Within rev-vdW-DF2, orthorhombic ordered GeS₀.₅Se₀.₅ (space group #31) is found to have a formation energy of -0.32 eV/atom.
hexagonal FeIr₂NiC₂ (space group #189) was studied in PBE, where its formation energy equals 0.58 eV/atom.
alpha-NiS (space group P63/mmc) was studied in revPBE, where its formation energy equals -0.18 eV/atom. In experiments on NiS (P63/mmc), the formation enthalpy is -92.8 kJ/mol (NiAs type, 298 K).
Within AM05, rhombohedral PtCo₂NiSi₈ (space group #160) (remark: doubtful: it includes the strain energy of another functional's geometry) is found to have a formation energy of -0.55 eV/atom.
Within PBE+U, cubic GdNi₄As₁₂ (space group #204) is found to have a formation energy of -0.27 eV/atom.
Within PBE, cubic Be₄AgZn (space group #216) is found to have a formation energy of 0.02 eV/atom.
Within PBE, CoCuAl2 (space group P4/mmm) is found to have a formation energy of -0.41 eV/atom.
Within PET-MAD-S 1.6 (machine-learned potential), trigonal Ba₂SbNbS₆ (space group #164) is found to have a formation energy of -1.44 eV/atom.
Within AM05, orthorhombic Ta₂W₂GeSi₇ (space group #44) is found to have a formation energy of -0.47 eV/atom.
Within PET-MAD-S 1.6 (machine-learned potential), Zn2SSe (space group Cm) is found to have a formation energy of -0.94 eV/atom.
TcNBr (space group P-6m2) was studied in MACE-MPA-0 (machine-learned potential) (remark: doubtful: it includes the strain energy of another functional's geometry), where its formation energy equals 0.51 eV/atom.
Within r2SCAN, monoclinic WMoS₂Se₂ (space group #6) (remark: doubtful: it includes the strain energy of another functional's geometry) is found to have a formation energy of -0.79 eV/atom.
Within PBE, orthorhombic HfTiMo₂Si₄ (space group #25) is found to have a formation energy of -0.34 eV/atom.
Within rev-vdW-DF2, orthorhombic ordered Sn₀.₅Ge₀.₅Se (space group #26) is found to have a formation energy of -0.35 eV/atom.
Within LDA, trigonal MgCd₂Zn₃O₆ (space group #156) (remark: doubtful: it includes the strain energy of another functional's geometry) is found to have a formation energy of -1.65 eV/atom.
monoclinic HfZrW₂S₈ (space group #12) was studied in r2SCAN+rVV10 (remark: doubtful: it includes the strain energy of another functional's geometry), where its formation energy equals -1.18 eV/atom.
TlCu7O4 (space group C2/m) was studied in PBE+D4 (remark: doubtful: it includes the strain energy of another functional's geometry), where its formation energy equals -0.38 eV/atom.
Ta3NbP4 (space group Pmm2) was studied in PBEsol (remark: doubtful: it includes the strain energy of another functional's geometry), where its formation energy equals -1.04 eV/atom.
tetragonal Sr₂BiTaO₆ (space group #123) was studied in PBEsol, where its formation energy equals -2.39 eV/atom.
rhombohedral GaAlO₃ (space group #161) was studied in r2SCAN (remark: doubtful: it includes the strain energy of another functional's geometry), where its formation energy equals -2.72 eV/atom.
Within PBEsol, tetragonal Fe₅Pt₃Ni₂ (space group #123) is found to have a formation energy of -0.11 eV/atom.
HfZrGe2O8 (space group Pm) was studied in PBEsol, where its formation energy equals -2.59 eV/atom.
Within PET-MAD-S 1.6 (machine-learned potential), tetragonal Cs₂GeSnBr₂Cl₄ (space group #139) is found to have a formation energy of -1.52 eV/atom.
Within SevenNet-l3i5 (machine-learned potential), tetragonal Cu₂GaN₂I (space group #119) is found to have a formation energy of 0.33 eV/atom.
Within PBEsol, Zn2HfSnO6 (space group R3) is found to have a formation energy of -2.13 eV/atom.
hexagonal ordered In₀.₅Ga₀.₅Se (space group #186) was studied in PET-MAD-S 1.6+D3(BJ) (machine-learned potential), where its formation energy equals -0.65 eV/atom.
Within r2SCAN, Zn4TeSe3 (space group P-43m) is found to have a formation energy of -0.76 eV/atom.
monoclinic CoNiCuAl₃ (space group #6) was studied in MACE-MPA-0 (machine-learned potential), where its formation energy equals -0.50 eV/atom.
Within rev-vdW-DF2, trigonal InGaBiCl (space group #156) is found to have a formation energy of -0.28 eV/atom.
orthorhombic TiWSi₄ (space group #65) was studied in PBE (remark: doubtful: it includes the strain energy of another functional's geometry), where its formation energy equals -0.38 eV/atom.
Within SCAN, tetragonal Rb₃NbO₈ (space group #121) (remark: doubtful: it includes the strain energy of another functional's geometry) is found to have a formation energy of -1.61 eV/atom.
Within PBEsol+D3(BJ), Ga3AlN3As (space group P3m1) (remark: doubtful: it includes the strain energy of another functional's geometry) is found to have a formation energy of -0.41 eV/atom.